Pr2TaNbO8 (C2) by first-order quasi-harmonic phonons in HSE06 (with r2SCAN's k-mesh correction) => fraction of the positive expansion contribution compensated by NTE modes (mode Grüneisen parameter γi < 0) at 300 K, calculated with HSE06 1 %